Calculated properties

compound; theory; height of Mn above the clean surface's top atoms [Å]; displacement of Mn from the lattice site [Å]; distance from Mn to the nearest Ru [Å]; Bader charge of Mn [e]; change in the slab's magnetic moment [μB]; largest displacement of a host atom [Å]
Mn substituting for one Ru atom at a depth of 4.2 Å in Ru(0001); rev-vdW-DF2; -4.19; 0.00; 2.61; 0.47; 0.8; 0.04